DFT results

tetragonal PtPdSi (P4/nmm, no. 129) by WC → electronic density of states near the Fermi level (within about 0.4 eV) 0.190 states/eV per atom
monoclinic ordered CdS₀.₅Se₀.₂₅Te₀.₂₅ (C2/m, no. 12) by LDA → electronic density of states near the Fermi level (within about 0.2 eV) 0.205 states/eV per atom
Hf2MnAu (P4/mmm), on the lattice of Hf2MoAu by LDA → electronic density of states near the Fermi level (within about 0.2 eV) 0.688 states/eV per atom, average electron speed at the Fermi level 3.835 10⁵ m/s
tetragonal NbRh₃Al₂ (P4/mmm, no. 123) by HSE06 → C33 388.0 GPa, C44 132.3 GPa, ν (Hill average) 0.278, longitudinal wave velocity of the polycrystalline aggregate 6.562 km s⁻¹, transverse sound velocity vt of the polycrystalline aggregate 3.641 km s⁻¹, ΘD (elastic) 502.9 K
tetragonal BaHfN₂ (P4/nmm, no. 129) by PBEsol → V/N 18 A^3/atom
B3PAsSb (P3m1), -2.25% biaxial strain in the (0001) plane by r2SCAN (remark: without LO-TO splitting) → highest-frequency Γ mode without LO–TO splitting 802 cm⁻¹
triclinic KGaGeSe₃S (P1, no. 1) by HSE06 (remark: doubtful) → hole eff. mass (directional harmonic avg.) 1.988 mₑ
Ag2TeBr6 (R-3) by rVV10 (remark: without LO-TO splitting) → highest-frequency Γ mode without LO–TO splitting 167 cm⁻¹
orthorhombic HfSn₂GeO₈ (Immm, no. 71) by PBEsol (remark: without LO-TO splitting) → highest-frequency Γ mode without LO–TO splitting 797 cm⁻¹
tetragonal AgMn₂InTe₄ (I-42m, no. 121), (001) in-plane biaxial strain of -0.75% by HSE06 → calculated bandgap energy 2.1 eV
orthorhombic ordered In₀.₅Al₀.₅As₀.₅Sb₀.₅ (Pmm2, no. 25), uniaxial strain ε = -1.2% along [010] by PBEsol (remark: without LO-TO splitting) → highest-frequency Γ mode without LO–TO splitting 335 cm⁻¹
monoclinic ordered C₂Si₀.₅Ge₂.₅ (Cm, no. 8) by GFN1-xTB (tight binding) → min. optical phonon freq. at Γ (imag. as negative) 54.47 cm⁻¹
InGa5N6 (P31m) by PBEsol → mean high-frequency relative permittivity 6.345, mean long-wavelength refractive index 2.519
hexagonal Mg₃Y₃Zn₂Al (P-62m, no. 189) by PBEsol → electronic density of states near the Fermi level (within about 0.2 eV) 0.597 states/eV per atom
monoclinic KNa₂TlBr₄ (P2/m, no. 10) by PBEsol+D3 → V/N 30 A^3/atom
monoclinic GeSi₅ (C2/m, no. 12) by HSE06 → formation energy 0.0 eV/atom
rhombohedral Mg₂Pb₃S₅ (R-3m, no. 166) by r2SCAN → a-axis length 3.979 Å, lattice constant c 50.20 Å, volumetric mass density 6.010 g/cm³, average nearest-neighbor distance 2.811 Å
MoAs (Cmcm) by r2SCAN → electronic density of states near the Fermi level (within about 0.2 eV) 0.862 states/eV per atom, average electron speed at the Fermi level 4.200 10⁵ m/s, direction-averaged ωp 5.619 eV, ⟨ρλ⟩ (orientational average) 7.929 10⁻¹⁶ Ω m²
orthorhombic Ag₂CuIn (Pmmm, no. 47) by HSE06 → formation energy 0.0 eV/atom
rhombohedral AuIn₂Ag₂Sb (R-3m, no. 166) by optB88-vdW → electronic density of states near the Fermi level (within about 0.2 eV) 0.354 states/eV per atom
orthorhombic Li₂SiSSe₂ (Imm2, no. 44) by LC-ωPBE (remark: without LO-TO splitting) → highest-frequency Γ mode without LO–TO splitting 524 cm⁻¹
rhombohedral Ba₃Sc₄O₉ (R-3, no. 148) by r2SCAN → volumetric mass density 5.302 g/cm³, average nearest-neighbor distance 2.195 Å, a-axis length 5.791 Å, lattice constant c 23.80 Å, mean Sc-site bond distance (CN = 6) 2.132 Å
tetragonal Rb₂HfIBr₅ (I4mm, no. 107) by r2SCAN+D3(BJ) → mean high-frequency relative permittivity 3.373, mean long-wavelength refractive index 1.837, optical anisotropy Δn (ne − no) 0.036
1T-HfS2 (P-3m1), +3% uniaxial strain along [1-100] by MACE-MPA-0+D3(BJ) (machine-learned potential) → total energy per atom referenced to zero strain 8.377 meV atom⁻¹, uniaxial stress (+ tensile, − compressive) 4.086 GPa
Ag8SF6 (R-3) by PET-MAD-S 1.6 (machine-learned potential) (remark: without LO-TO splitting) → highest-frequency Γ mode without LO–TO splitting 346 cm⁻¹
tetragonal Mg₄LaAg (P4/mmm, no. 123) by r2SCAN (remark: without LO-TO splitting) → highest-frequency Γ mode without LO–TO splitting 250 cm⁻¹
Zr3TiTe8 (R-3m) by r2SCAN+D3(BJ) → a-axis length 7.867 Å, lattice constant c 20.83 Å, volumetric mass density 5.991 g/cm³, average nearest-neighbor distance 2.842 Å
tetragonal LaNaOSe (P4/nmm, no. 129) by BEEF-vdW (remark: without LO-TO splitting) → highest-frequency Γ mode without LO–TO splitting 435 cm⁻¹
cubic Na₃AsSe₄ (I-43m, no. 217) by PBEsol+D3(BJ) → electron band mass 0.81 mₑ
hexagonal BaCdCu (P-6m2, no. 187) by HSE06 → ΘD (elastic) 109.5 K
MgWO4 (Cmcm) by r2SCAN → volumetric mass density 5.703 g/cm³, average nearest-neighbor distance 1.819 Å, a-axis length 5.768 Å, b 8.629 Å, lattice constant c 6.368 Å, mean W-site bond distance (CN = 4) 1.780 Å [expt.: MgWO4 (P2/c): density 6.89 g/cm³]
tetragonal TiNbVBi (I4/mmm, no. 139), +1% biaxial strain in (100), no Poisson relaxation by LDA → electronic density of states near the Fermi level (within about 0.2 eV) 0.820 states/eV per atom